DFT results

compound; symmetry; theory; result
rhombohedral Ag6CoF12; R-3, No. 148; DFT (r2SCAN); "nearest neighbours (Co–F) 1.84 Å; nearest neighbours (Ag–F) 2.17 Å"
cubic SmScHgTl; F-43m, No. 216; DFT (r2SCAN); "nearest neighbours (Sc–Hg) 3.19 Å; nearest neighbours (Sm–Tl) 3.19 Å"
tetragonal Ag2ZnSiTe4; I-4, No. 82; r2SCAN+rVV10; "nearest neighbours (Si–Te) 2.53 Å; nearest neighbours (Zn–Te) 2.63 Å; nearest neighbours (Ag–Te) 2.75 Å"
Hf2NbSe6; C2/m; r2SCAN+rVV10; "nearest neighbours (Nb–Se) 2.61 Å; nearest neighbours (Hf–Se) 2.65 Å"
tetragonal Y14ScIn; P4/mmm, No. 123; DFT (r2SCAN); "nearest neighbours (Y–Sc) 3.50 Å; nearest neighbours (Y–In) 3.51 Å; nearest neighbours (Y–Y) 3.51 Å"
monoclinic Hf6N5; C2/m, No. 12; DFT (r2SCAN); nearest neighbours (Hf–N) 2.22 Å
orthorhombic ordered GeSe0.75S0.25; Pmn21, No. 31; DFT (r2SCAN); "nearest neighbours (Ge–S) 2.42 Å; nearest neighbours (Ge–Se) 2.57 Å"
PbSb2O6-type SrSb2O6; P-31m; DFT (r2SCAN); "nearest neighbours (Sb–O) 1.99 Å; nearest neighbours (Sr–O) 2.55 Å"
trigonal Gd2SiCl2; P-3m1, No. 164; r2SCAN+rVV10; "nearest neighbours (Gd–Cl) 2.83 Å; nearest neighbours (Gd–Si) 2.88 Å"
joegoldsteinite (manganese thiochromite); -; DFT (r2SCAN); "nearest neighbours (Mn–S) 2.38 Å; nearest neighbours (Cr–S) 2.42 Å"
tetragonal vanadium monotelluride; P4/nmm, No. 129; r2SCAN+rVV10; nearest neighbours (V–Te) 2.69 Å
orthorhombic strontium tetraborate; Pmn21, No. 31; DFT (r2SCAN); "nearest neighbours (B–O) 1.42 Å; nearest neighbours (Sr–O) 2.55 Å"
BaMnP2O7; P21/c; r2SCAN+U; "nearest neighbours (P–O) 1.51 Å; nearest neighbours (Mn–O) 2.08 Å; nearest neighbours (Ba–O) 2.67 Å"
monoclinic Pb2CuO(PO4)(SO4); P21/m, No. 11; DFT (r2SCAN); "nearest neighbours (S–O) 1.47 Å; nearest neighbours (P–O) 1.51 Å; nearest neighbours (Cu–O) 1.79 Å; nearest neighbours (Pb–O) 2.41 Å"
pyrochlore yttrium dititanate; -; DFT (r2SCAN); "nearest neighbours (Ti–O) 1.96 Å; nearest neighbours (Y–O) 2.19 Å"
Pr3NS3; Pnma; DFT (r2SCAN); "nearest neighbours (Pr–N) 2.30 Å; nearest neighbours (Pr–S) 2.85 Å"
orthorhombic potassium pentachlorooxomolybdate(V); Pnma, No. 62; r2SCAN+rVV10; "nearest neighbours (Mo–O) 1.66 Å; nearest neighbours (Mo–Cl) 2.40 Å; nearest neighbours (K–Cl) 3.17 Å"
rhombohedral calcium metastannate; R-3, No. 148; DFT (r2SCAN); "nearest neighbours (Sn–O) 2.06 Å; nearest neighbours (Ca–O) 2.29 Å"
tetragonal BaSr3Ni; I4mm, No. 107; r2SCAN+rVV10; "nearest neighbours (Ba–Ni) 2.93 Å; nearest neighbours (Sr–Ni) 2.93 Å"
tetragonal SrCuSF; P4/nmm, No. 129; DFT (r2SCAN); "nearest neighbours (Cu–S) 2.41 Å; nearest neighbours (Sr–F) 2.45 Å"
Sr4Hf3O10; I4/mmm; DFT (r2SCAN); "nearest neighbours (Hf–O) 2.06 Å; nearest neighbours (Sr–O) 2.40 Å"
monoclinic P2Se2O9; Cc, No. 9; DFT (r2SCAN); "nearest neighbours (P–O) 1.50 Å; nearest neighbours (Se–O) 1.78 Å"
monoclinic Ca2(O2)Br2; C2/m, No. 12; r2SCAN+rVV10; "nearest neighbours (O–O) 1.50 Å; nearest neighbours (Ca–O) 2.39 Å; nearest neighbours (Ca–Br) 2.84 Å"
cubic U4Tc7Si6; Im-3m, No. 229; DFT (r2SCAN); "nearest neighbours (Tc–Si) 2.56 Å; nearest neighbours (U–Tc) 2.90 Å"
monoclinic Sr4Nb2O9; C2/c, No. 15; DFT (r2SCAN); "nearest neighbours (Nb–O) 1.86 Å; nearest neighbours (Sr–O) 2.36 Å"
orthorhombic Sr2CaN; Immm, No. 71; r2SCAN+rVV10; "nearest neighbours (Ca–N) 2.48 Å; nearest neighbours (Sr–N) 2.62 Å"
TiNb2O7; Cm; DFT (r2SCAN); "nearest neighbours (Ti–O) 1.73 Å; nearest neighbours (Nb–O) 1.81 Å"
L12 Fe3Ge; -; DFT (r2SCAN); "nearest neighbours (Fe–Fe) 2.59 Å; nearest neighbours (Fe–Ge) 2.59 Å"
Y-123 (yttrium barium cuprate); -; DFT (r2SCAN); "nearest neighbours (Cu–O) 1.85 Å; nearest neighbours (Y–O) 2.38 Å; nearest neighbours (Ba–O) 2.73 Å"
rhombohedral C3S; -; DFT (r2SCAN); "nearest neighbours (Si–O) 1.60 Å; nearest neighbours (Ca–O) 2.27 Å"
rhombohedral ordered SnSe1.5S0.5; R-3m, No. 166; r2SCAN+rVV10; "nearest neighbours (Sn–S) 2.60 Å; nearest neighbours (Sn–Se) 2.69 Å"
Sr2NiO4; Fd-3m; r2SCAN+U; "nearest neighbours (Ni–O) 1.86 Å; nearest neighbours (Sr–O) 2.50 Å"